Simulation summary

perovskite SrTiO3 supercell of 8 formula units with 1 Ti replaced by In and another 1 by Nb, minimum-energy configuration among those sampled, fully optimized, P1 symmetry, a ≤ b ≤ c in pseudocubic notation by PBEsol on r2SCAN+rVV10 geometries (remark: not checked against measurements) -> mean Born effective charge of Sr along a 2.56 e, mean Born effective charge of Sr along b 2.53 e, mean Born effective charge of Sr along c 2.57 e, mean Born effective charge of Ti along a 6.63 e, mean Born effective charge of Ti along b 6.40 e, mean Born effective charge of Ti along c 6.62 e